Calculated properties

TaNi6In (P4/mmm), Ag_Ni center (next to 2 In, 8 Ni and 2 Ta), 1 out of 24 by r2SCAN → energy of substitution 1.34 eV
Ba2CuN2 (I4/mmm), K substituting for Ba, 1 in 10 by PBEsol → energy of substitution 2.06 eV
dimanganese boride (I4/mcm), vanadium-for-manganese substitution, 1 out of 16 by SOGGA (remark: doubtful: it includes the strain energy of another functional's geometry) → energy of substitution -0.25 eV
TiNb3Co7Cu (R3m), Li_Cu center, 1 out of 4 by PET-MAD-S 1.6 (machine-learned potential) → energy of substitution 0.35 eV
MnPt3Al2 (P4/mmm), Ga_Pt center (next to 8 Al and 4 Pt), 1 out of 12 by PBEsol → energy of substitution 2.11 eV
InAlBi2 (I-42d), Sn_In center, 1 out of 8 by optB88-vdW (remark: doubtful: it includes the strain energy of another functional's geometry) → energy of substitution 0.30 eV
karrooite (MgTi2O5) (Cmcm), Ta substituting for Mg, 1 in 6 by SevenNet-l3i5 (machine-learned potential) → energy of substitution 1.34 eV
YAuBi2 (P4/mmm), In_Bi center, 1 out of 16 by BEEF-vdW (remark: doubtful: it includes the strain energy of another functional's geometry) → energy of substitution -0.04 eV
MoAgCl6 (R-3), Nb substituting for Mo, 1 in 4 by LDA (remark: doubtful: it includes the strain energy of another functional's geometry) → energy of substitution -2.37 eV
SrLaAuIn (F-43m), Lu_La center, 1 out of 8 by r2SCAN → energy of substitution 0.39 eV
Pd9Cu2Zn (P4/mmm), Cd substituting for Zn, 1 in 4 by r2SCAN+SOC → energy of substitution 0.27 eV
WVS3Se (P3m1), Sb_S center (site 1 of 6), 1 out of 18 by r2SCAN+D3(BJ)-ATM (remark: doubtful: it includes the strain energy of another functional's geometry) → energy of substitution 3.01 eV
AuIn2 (Fm-3m), Mo_Au center, 1 out of 8 by MACE-MPA-0 (machine-learned potential) → energy of substitution 2.38 eV
MgAg2GeS4 (I-4), Se_S center, 1 out of 16 by SevenNet-l3i5 (machine-learned potential) → energy of substitution 0.22 eV
Y5ScN6 (C2/m), Hf_Y center (site 3 of 3), 1 out of 15 by r2SCAN (remark: doubtful) → energy of substitution -0.70 eV
InGa3P3As (Cm), S_P center (site 2 of 4), 1 out of 12 by r2SCAN (remark: doubtful) → energy of substitution 0.63 eV
titanium monosulfide (P-6m2), Cu_Ti center, 1 out of 18 by r2SCAN → energy of substitution 3.62 eV
Sc2MoAl3 (R-3m), Hf_Sc center, 1 out of 16 by r2SCAN → energy of substitution 0.04 eV
Ag3Al5 (P-4m2), Pd_Ag center (next to 4 Ag and 8 Al), 1 out of 12 by HSE06 → energy of substitution -1.73 eV
PZT 50/50 (R3m), Sb_Pb center (site 2 of 2), 1 out of 8 by r2SCAN+rVV10 → energy of substitution 2.16 eV
MgHg3S4 (P-43m), Au_Mg center, 1 out of 4 by r2SCAN+SOC → energy of substitution 4.11 eV
V7Al (R-3m), Ge substituting for Al, 1 in 4 by SevenNet-l3i5 (machine-learned potential) → energy of substitution -0.57 eV
SrIr5Zn7 (C2), Ga_Zn center (next to 4 Ir and 6 Zn), 1 out of 14 by r2SCAN → energy of substitution -0.37 eV
Ti2WMoC3 (P1), Hf_Ti center (site 2 of 2), 1 out of 8 by HSE06 (remark: doubtful: it includes the strain energy of another functional's geometry) → energy of substitution 0.41 eV
Zr2MnIr2CuAl2 (P-4m2), Ag_Ir center (site 1 of 2), 1 out of 8 by PBEsol → energy of substitution 2.31 eV
MgHg2Te3 (Cm), Se_Te center (next to 2 Hg and 2 Mg), 1 out of 18 by PET-MAD-S 1.6 (machine-learned potential) → energy of substitution -0.33 eV
HfPt6Cu (P4/mmm), Ni_Cu center, 1 out of 4 by HSE06 (remark: doubtful) → energy of substitution -0.57 eV
rock salt neptunium monophosphide, Nb_Np center, 1 out of 16 by PBEsol → energy of substitution -0.53 eV
cubic perovskite BaNbO3 (Pm-3m), Li substituting for Nb, 1 in 8 by r2SCAN → energy of substitution -0.48 eV
TiCu2Al (P63/mmc), Pt substituting for Cu, 1 in 16 by PBEsol → energy of substitution -1.44 eV
orthorhombic AgCNS, Ge_S center, 1 out of 8 by PBEsol+D3 (remark: doubtful: it includes the strain energy of another functional's geometry) → energy of substitution 1.93 eV
Mn4Ir7Ge6 (Im-3m), Re_Mn center, 1 out of 8 by r2SCAN+rVV10 (remark: not the ground state; doubtful: it includes the strain energy of another functional's geometry) → energy of substitution 2.26 eV